Compound & Symmetry & System & Theory & Distance between sodium and its closest atom in the bulk, charge -1 [Å] & Löwdin charge of Na in the bulk, charge state -1 [e] \\
\hline
hexagonal zinc monoxide & P6$_{3}$mc, no. 186 & Na_Zn at the perfect basal screw dislocation, Burgers vector 1/3⟨11-20⟩, line along ⟨11-20⟩, core structure: shuffle set, in the middle of a six-membered ring, one defect per 12.9 Å of line & DFT-r2SCAN & 2.18 & 0.68 \\